DFT results

Within HSE06 on r2SCAN geometries, the metal atom (of those within 4 Å) whose 1s level changes most at interstitial H (charge +1) in amorphous In-Ga-Zn oxide (In:Ga:Zn = 5:1:6) (remark: such values missed their lab check, which had only other elements; a learned potential made the glass; some sites include a lasting rearrangement of the glass) is found to have an average absolute ¹¹⁵In quadrupole coupling constant C_Q over 8 sites occupied by In of 224 MHz, a minimum magnitude of the ¹¹⁵In quadrupolar coupling constant C_Q over 8 In sites of 134 MHz, a largest ¹¹⁵In NMR quadrupolar coupling magnitude C_Q among 8 sites where the atom in question is indium of 300 MHz and a ¹¹⁵In C_Q magnitude std. dev. (1σ, 8 In sites) of 68 MHz.
the gas-phase reaction In(thd)3 → In(thd)2 + thd (thd: 2,2,6,6-tetramethyl-3,5-heptanedionato) was studied in r2SCAN-D4//PBE0-D3(BJ) (remark: not checked against measurements), where its bond-breaking enthalpy at 298 K equals 378.4 kJ/mol.
the elementary step Ta(NH2)F4* → Ta(HF)(NH)F3* on the N termination of ε-TaN(10-11) was studied in optB88-vdW//rev-vdW-DF2 (remark: the same calculation in rev-vdW-DF2 missed its lab check), where its reaction barrier measured from the adsorbed reactant equals 1.62 eV.
Within ωB97M-V/SMD//B3LYP-D4, the aqueous cleavage of the Si-O bond of Si(CH3)3-OSi(OH)3 (a cluster model of a silylated oxide or low-k film) by water (helped by F⁻) (3 further explicit waters, etchant at 1 mol/L, direct path with no adduct) (remark: this method missed its lab check; the change with temperature is unreliable) is found to have an effective activation Gibbs energy at 80 °C (maximum rise above the lowest preceding minimum, reactants included) of 124.1 kJ/mol and a log₁₀(k_TST/s⁻¹) per bond (80 °C, [etchant] = 1 M) of -5.5.
Within rev-vdW-DF2//r2SCAN+rVV10, Mo(CO)6 adsorbed on a full inhibitor layer of benzenethiol (bound by PhSH → C6H5* + S* + ½ H2; 2.0 per nm²), less one molecule per cell, on bare molybdenum(110) (1.54 nm² cell) (remark: not checked against measurements; the adsorbed molecule has taken so much charge that it has all but reacted) is found to have a non-dissociative adsorption energy (negative if bound) of -4.52 eV.
the gas-phase reaction Mo(iPr-amd)3 → Mo(iPr-amd)2 + iPr-amd (iPr-amd: N,N'-diisopropylacetamidinato) was studied in a collision-limit estimate on ωB97M(2)//PBE0-D3(BJ) (remark: not checked against measurements), where its log₁₀ of the upper-bound high-pressure-limit rate coefficient in s⁻¹ at 200 °C equals -20.9, its log₁₀ of the upper-bound high-pressure-limit rate coefficient in s⁻¹ at 300 °C equals -13.3 and its log₁₀ of the upper-bound high-pressure-limit rate coefficient in s⁻¹ at 400 °C equals -8.0.
Within r2SCAN+rVV10, the band of the scissor of CH2 bonded to C and N (mixed with the antisymmetric deformation of CH3 bonded to C; antisymmetric deformation of CH3 bonded to N; 3 modes per cell) at the reacting site after the step O-H* + Hf(NEtMe)4 → O-Hf(NEtMe)3* + HNEtMe on fully passivated Ge(100)-2×1 with one OH on each dimer atom along one side of the row and one H on each along the other (1.3 nm² cell) (remark: not checked against measurements; this method's intensities are noisy on Si and Ge, and weak ones by twofold or more; the product may have lower forms) is found to have an integrated IR absorption intensity per cell, polarised along the surface normal of 0.7 km/mol.
gaseous MoCpMe(CO)⁺ (doublet, cation of: carbonyl(cyclopentadienyl)(methyl)molybdenum) was studied in r2SCAN-D4//ωB97X-D3(BJ), where its electronic energy of the quartet relative to the doublet equals 0.51 eV.
An H atom (of a hydroxyl; nearest O at 0.983 and 2.01 Å; its O has Ga at 1.94 Å (which has 5 O), Ga at 2.01 Å (5 O)) at interstitial H (charge +1; as a hydroxyl; nearest metals Ga at 2.4 Å, Ga at 2.5 Å, Zn at 2.8 Å, Zn at 2.9 Å and Zn at 3.3 Å) in amorphous Ga-Zn oxide (Ga:Zn = 2:1) was studied in HSE06 on r2SCAN geometries (remark: such values missed their lab check, which had only other elements; a learned potential made the glass; includes a lasting rearrangement of the glass), where its ²H NMR quadrupolar coupling parameter C_Q equals 0.242 MHz and its quadrupolar asymmetry equals 0.07.
Within r2SCAN+rVV10, a C atom (in C4H10AlO; bonded to 3 H and C; one of 2 alike) of the adsorbed product of the step N-H* + AlMe2(OiPr) → N-AlMe(OiPr)* + CH4 on β-Si3N4(0001) with 6.0 NH2 and 6.0 NH per nm² (coverage 0.67 per nm²) (remark: the product may have lower forms) is found to have a carbon–hydrogen bond length of 1.09 Å, a length of the C–C bond of 1.53 Å and a height relative to the topmost heavy atom of the surface before adsorption of 2.2 Å.
In_i in amorphous Al3O3N (charge +2, Fermi level at mid-gap, mean over cells' lowest sites) was studied in PBEsol on r2SCAN geometries (remark: not checked against measurements; a learned potential made the glass), where its solution energy referenced to bulk In equals 1.84 eV and its solution energy relative to a free In atom equals -0.88 eV.
Within DFT-PBEsol, rutile TiO2 ((001) film strained 50% of the way to the lattice of SnO2, space group I-4, the ideal rutile cell's axes a ≤ b) (remark: the same calculation in PBEsol on the r2SCAN+rVV10 structure missed its lab check) is found to have an ion-clamped dielectric constant in the a direction of 6.75, an electronic dielectric constant ε∞ along b of 6.75 and a clamped-ion dielectric constant in the c direction of 8.56.
Within r2SCAN+rVV10, P42/nmc tetragonal ZrO2 containing 9.38% germanium on the metal sites (stress-free, one quasi-random Zr29Ge3O64 cell) (remark: the cell is held, and may deform if free) is found to have an effective polar phonon frequency of 239 cm⁻¹.
An O atom (bonded to 3 Ga; 3.73 Å from the defect) at interstitial H (charge -1; as a hydroxyl; nearest metals Ga at 2.4 Å, Ga at 2.5 Å, In at 2.7 Å, In at 2.7 Å and Ga at 2.7 Å) in amorphous ternary oxide containing indium and gallium in a mole ratio of 1 to 1 was studied in HSE06 on r2SCAN geometries (remark: such values missed their lab check; a learned potential made the glass; metals trap two of the electrons, and in HSE06 such forms are almost never as stable as charge +1; includes a lasting rearrangement of the glass), where its nuclear quadrupole coupling constant C_Q of ¹⁷O equals 5.64 MHz.
Si–O bond cleavage in Si(OH)3-OSi(OH)3 (a cluster model of SiO2) by HF2⁻ in aqueous solution (3 further explicit waters, etchant at 1 mol/L, an alternative to the lowest path found, associative path) was studied in PBE0-D3(BJ)/SMD//B3LYP-D4 (remark: this method missed its lab check), where its effective activation Gibbs energy at 25 °C (maximum rise above the lowest preceding minimum, reactants included) equals 51.3 kJ/mol.
Within DFT-PBEsol, CuAuSn (space group No. 139) (remark: not checked against measurements) is found to have an electron-phonon mass enhancement parameter λ of 0.434, a λtr along the a axis of 0.466, a c-axis transport electron–phonon coupling constant of 0.413 and a logarithmic average phonon frequency ω_log of 7.56 meV.
a two-atom system of uncharged W and Bi in free space (lowest electronic state found, head-on collision, by centre-of-mass energy) was studied in scalar-relativistic ωB97M-V (remark: not checked against measurements; lacks spin-orbit coupling, which matters here), where its closest-approach distance at 1 eV equals 2.086 Å, its closest-approach distance at 3 eV equals 1.998 Å, its closest-approach distance at 10 eV equals 1.823 Å, its closest-approach distance at 30 eV equals 1.597 Å and its closest-approach distance at 100 eV equals 1.304 Å.
gaseous Mo(iPrCp)H2 (name: dihydrido(isopropylcyclopentadienyl)molybdenum) was studied in binary-encounter-Bethe (BEB) theory on Hartree-Fock orbitals with an ωB97M-V threshold (remark: not checked against measurements; Hartree-Fock's electronic state may differ from DFT's), where its maximum total electron-impact ionization cross section equals 23.7 Å² and its incident electron energy at maximum ionization cross section equals 73 eV.
Mg on Sn's site in rutile SnO2 (space group P42/mnm) (charge -1, spin 1/2, about Cs symmetry, nucleus: Sn with 6 O at 2.06 to 2.07 Å, 4.82 Å from the atom with the most spin, mean of 2 alike) was studied in DFT-HSE06 (remark: the isotropic part lacks core polarization), where its smallest-magnitude principal value of the ¹¹⁹Sn hyperfine tensor equals 11.7 MHz, its intermediate-magnitude principal component of the tin-119 hyperfine interaction equals 13.8 MHz and its principal ¹¹⁹Sn hyperfine coupling constant of largest magnitude equals 13.9 MHz.
Within optB88-vdW//rev-vdW-DF2, Rh(211) slab with a HCOO adsorbate layer (1.07 nm² cell) is found to have an average formation energy per adsorbate at a coverage of 7.5 nm⁻², relative to gas-phase H2O, CH4 and H2 of 1.10 eV, an average formation energy per adsorbate at a coverage of 8.4 nm⁻², relative to gas-phase H2O, CH4 and H2 of 1.24 eV, an average formation energy per adsorbate at a coverage of 9.4 nm⁻², relative to gas-phase H2O, CH4 and H2 of 1.49 eV and an average formation energy per adsorbate at a coverage of 11.2 nm⁻², relative to gas-phase H2O, CH4 and H2 of 1.84 eV.
Within r2SCAN+rVV10, an I atom (bonded to Co and Si of the surface) of reacted HI (split into I (on Co and Si) and H (on Co)) on bare CoSi2(111), ending in a Si-Co-Si trilayer (coverage 0.91 per nm²) (remark: other products may be lower) is found to have an interatomic distance of the I-Co bond (adsorbate to substrate) of 2.63 Å, an interatomic distance of the I-Si bond (adsorbate to substrate) of 2.72 Å and a height relative to the topmost heavy atom of the surface before adsorption of 2.1 Å.
Within ωB97M-V//ωB97X-D3(BJ), gaseous InF2Cl (name: chlorodifluoroindium) is found to have a Cl 3p character of the vertically ionized orbital of 93 %, a F 2p character of the vertically ionized orbital of 5 % and a root-mean-square radius of the orbital emptied on vertical ionisation of 1.3 Å.
TlCu2Se2 (space group I4/mmm) (r2SCAN structure) was studied in HSE06 + Boltzmann transport with a constant mean free path (remark: the same calculation in r2SCAN missed its lab check; so anisotropic that a polycrystal's value can lie far from the mean), where its ordinary low-field Hall coefficient RH for B ∥ a at 295 K (negative for electrons) equals 2.34 ×10⁻¹⁰ m³/C, its RH (ordinary, B → 0, B ∥ c, T = 295 K, negative if electron-like) equals 3.82 ×10⁻¹⁰ m³/C and its ordinary RH at 295 K (low-field limit, directional average, negative if electron-like) equals 2.83 ×10⁻¹⁰ m³/C.
Within transition-state theory on optB88-vdW//r2SCAN+rVV10, the reaction Ru(EtCp)2 → C14H17Ru* + H* (by C-H scission; Ru(EtCp)2 = bis(ethylcyclopentadienyl)ruthenium) at a full inhibitor layer of benzenethiol (bound by PhSH → C6H5S* + ½ H2; 5.4 per nm²), less one molecule per cell, on bare copper(111) (1.48 nm² cell, gas at 10 Pa) (remark: not checked against measurements; an unconfirmed saddle; assumes that the H is carried off; the inhibitors move aside, over an unknown barrier; with estimated vibrations) is found to have a log10 of the net turnover frequency in s⁻¹ at 150 °C, neglecting competing reactions of -24.9, a log10 of the net turnover frequency in s⁻¹ at 250 °C, neglecting competing reactions of -20.3 and a log10 of the net turnover frequency in s⁻¹ at 350 °C, neglecting competing reactions of -17.1.